DFT results

Task: estimate the transition-state theory on r²SCAN+rVV10 result for the reaction O-H* + Hf(NMe2)4 → O-Hf(NMe2)3* + HNMe2 (Hf(NMe2)4 = tetrakis(dimethylamido)hafnium) at a full inhibitor layer of 1,2,4-triazole (bound by triazole + OH* → C2H2N3* + H2O; 3.4 per nm²) on OH-terminated amorphous SiO₂ (4.1 OH nm⁻²) (cell footprint 1.45 nm², gas pressure set to 10 Pa) (remark: not checked against measurements; a higher saddle may lie on the way; an unconfirmed saddle; one patch of a glass that a learned potential made; other bonds change too; the slab has a lower form; with estimated vibrations).
Answer: log10 of the net rate per site in s⁻¹, ignoring competing reactions (150 °C) -4.5, log10 of the net rate per site in s⁻¹, ignoring competing reactions (250 °C) -4.6 and log10 of the net rate per site in s⁻¹, ignoring competing reactions (350 °C) -4.6